r2SCAN gives FeLaGe2O7 (C2) a calculated min. direct gap of 1.64 eV.